Calculated properties

Compound, Symmetry, Theory, Remark, Energy of mixing from AgRa2ReO6 and AgRa2ReS6 in the Fm-3m structure [meV/atom]
ReRa₂AgS₄O₂, I4/mmm, DFT-PBEsol, doubtful: the cell and its end members may not have kept one structure, -7.903